First-principles data

crystal  system  functional  remark  result
amorphous Ga-Zn-O with Ga:Zn = 1:2  Zn atom (bonded to 4 O at 1.91 to 2.13 Å), melt-quench model no. 7, without defects  r²SCAN with semicore states  such values missed their lab check; a learned potential made the glass  quadrupole coupling C_Q of ⁶⁷Zn 18.0 MHz
amorphous Ga-Zn-O with Ga:Zn = 2:1  Zn atom (bonded to 4 O; 3.55 Å from the defect) at interstitial H (charge -1; as H on metal; nearest metals Zn at 1.6 Å, Ga at 1.9 Å, Ga at 2.9 Å, Ga at 2.9 Å and Ga at 3.0 Å)  HSE06 on r²SCAN geometries  such values missed their lab check; a learned potential made the glass; usually not the lowest form at this charge  quadrupole coupling C_Q of ⁶⁷Zn -11.4 MHz
amorphous Ga-Zn-O with Ga:Zn = 1:5  Zn atom (with a share of the trapped electrons; neighbours O at 2.02, 2.03 and 2.11 Å; nearest metal Zn at 2.51 Å; 1.54 Å from the defect) at an O vacancy (charge 0; the missing O was bonded to 1 Ga and 3 Zn; nearest metals Zn at 1.5 Å, Zn at 1.6 Å, Zn at 1.6 Å, Ga at 2.6 Å and Zn at 3.2 Å)  HSE06 on r²SCAN geometries  such values missed their lab check; a learned potential made the glass  quadrupole coupling C_Q of ⁶⁷Zn -11.1 MHz; field-gradient asymmetry η 0.64
amorphous In-Zn-O with In:Zn = 1:5  Zn atom (bonded to 4 O at 1.88 to 2.11 Å), melt-quench model no. 6, without defects  LAK on r²SCAN geometries  such values missed their lab check; a learned potential made the glass  quadrupole coupling C_Q of ⁶⁷Zn -23.5 MHz
amorphous In-Zn-O with In:Zn = 1:3  Zn atom (neighbours O at 1.87, 1.92, 2.03 and 2.48 Å; nearest metal In at 2.77 Å; 2.54 Å from the defect) at an O vacancy (charge +2; the missing O was bonded to 4 Zn; nearest metals Zn at 2.2 Å, Zn at 2.4 Å, Zn at 2.5 Å, Zn at 2.8 Å and Zn at 3.5 Å)  HSE06 on r²SCAN geometries  such values missed their lab check; a learned potential made the glass; the sign means little, as η is near 1  quadrupole coupling C_Q of ⁶⁷Zn 40.7 MHz; field-gradient asymmetry η 0.92
amorphous In-Zn oxide (In:Zn = 1:2)  Zn atom (bonded to 4 O; to 3 O without the defect; 3.69 Å from the defect) at an O vacancy holding one H (charge +1; as H on metal; the missing O was bonded to 2 In and 1 Zn; nearest metals Zn at 1.8 Å, In at 2.0 Å, In at 2.3 Å, In at 3.2 Å and Zn at 3.5 Å)  HSE06 on r²SCAN geometries  such values missed their lab check; a learned potential made the glass  quadrupole coupling C_Q of ⁶⁷Zn 44.4 MHz
a-InGaZnO (In:Ga:Zn = 2:1:2)  Zn atom (bonded to 4 O; 3.61 Å from the defect) at an O vacancy (charge +2; the missing O was bonded to 2 In and 1 Ga; nearest metals Ga at 2.0 Å, In at 2.2 Å, In at 2.5 Å, Ga at 3.3 Å and Zn at 3.6 Å)  HSE06 on r²SCAN geometries  such values missed their lab check; a learned potential made the glass; includes a lasting rearrangement of the glass  quadrupole coupling C_Q of ⁶⁷Zn -21.7 MHz
a-InGaZnO (In:Ga:Zn = 1:3:6)  Zn atom (bonded to 5 O at 1.90 to 2.32 Å), melt-quench model no. 7, without defects  r²SCAN with semicore states  such values missed their lab check; a learned potential made the glass; the sign means little, as η is near 1  quadrupole coupling C_Q of ⁶⁷Zn -13.7 MHz
amorphous Ga-Zn oxide (Ga:Zn = 1:1)  Zn atom (bonded to 4 O; 3.55 Å from the defect) at interstitial H (charge +1; as a hydroxyl; nearest metals Zn at 2.3 Å, Zn at 2.3 Å, Ga at 2.4 Å, Zn at 2.5 Å and Ga at 3.0 Å)  LAK on r²SCAN geometries  such values missed their lab check; a learned potential made the glass  quadrupole coupling C_Q of ⁶⁷Zn 39.7 MHz
amorphous In-Zn oxide (In:Zn = 1:1)  Zn atom (bonded to 4 O at 1.95 to 2.09 Å), defect-free, quenched sample 6  r²SCAN with semicore states  such values missed their lab check; a learned potential made the glass; the sign means little, as η is near 1  quadrupole coupling C_Q of ⁶⁷Zn 22.6 MHz
amorphous In-Ga-Zn oxide (In:Ga:Zn = 2:1:3)  Zn atom (bonded to 4 O at 1.93 to 2.01 Å), defect-free, quenched sample 7  LAK on r²SCAN geometries  such values missed their lab check; a learned potential made the glass  quadrupole coupling C_Q of ⁶⁷Zn -17.1 MHz